We ran r2SCAN+rVV10 on the (01-12) surface of (Se6)(Te3Se3) (R3) and found that its E_surf is 0.20 J m⁻².